Simulation summary

In on Zr's site in amorphous Ni50Zr50, mean over sites; r²SCAN (remark: not checked against measurements; a learned potential made the glass; only 2 sites gave a value; sites were chosen for an easy hop of the host's atom); binding energy to a neighbouring Zr vacancy (positive if they attract) -0.03 eV; barrier to hop into a neighbouring Zr vacancy 0.20 eV
amorphous In2O3, metal atom (of those within 4 Å) whose 1s level changes most at interstitial H (charge +1); LAK on r2SCAN geometries (remark: such values missed their lab check, which had only other elements; a learned potential made the glass; some sites aren't minima in HSE06; some sites include a lasting rearrangement of the glass); size of the quadrupole coupling C_Q of ¹¹⁵In (mean over 29 sites where that is In) 208 MHz; size of the quadrupole coupling C_Q of ¹¹⁵In (lowest of 29 sites where that is In) 80 MHz; size of the quadrupole coupling C_Q of ¹¹⁵In (highest of 29 sites where that is In) 309 MHz; scatter (1σ) of the size of the quadrupole coupling C_Q of ¹¹⁵In (over 29 sites where that is In) 55 MHz; size of the quadrupole coupling C_Q of ¹¹⁵In (mean over the 13 sites where it's bonded to 5 O) 223 MHz; size of the quadrupole coupling C_Q of ¹¹⁵In (mean over the 14 sites where it's bonded to 6 O) 192 MHz
rupture of the silicon–oxygen bond of the low-k organosilicate model compound Si(CH3)F2-OSiH3 by the F⁻ anion in an aqueous medium, associative attack at 1 molar etchant, with 3 more water molecules included explicitly; LC-ωPBE-D3(BJ)/SMD//B3LYP-D4 (remark: this method missed its lab check; rough, as its top isn't a saddle); Gibbs energy barrier at 25 °C (largest rise from the reactants or any minimum reached first) 85.3 kJ/mol; log10 of the Eyring rate per bond in s⁻¹ (25 °C, 1 mol/L of etchant) -2.1
Si0.5Ge0.5(100)-(2×1) with its dimer atoms each bearing one Cl, etch step Cl2(g) → Cl (held as an anion, near the surface but with no covalent bond to it) + Cl (on its neighbour Si and a further Ge), with the surface's Si-Ge parted (the first reaction of Cl2 near the Si-Si back bond of (*Ge)(*Si)SiCl2; once the site has reacted with 1 Cl2), lateral cell area of 1.22 nm²; r2SCAN+rVV10 (remark: includes the strain of a crowded layer; one random arrangement of the alloy); zero-point correction to the activation barrier (from the adsorbed state) -0.02 eV; zero-point correction to the transition-state energy (relative to the separated reactants) 0.00 eV; zero-point correction to the adsorption energy before reaction 0.01 eV; zero-point correction to the reaction energy (from the separated reactants to the product) 0.02 eV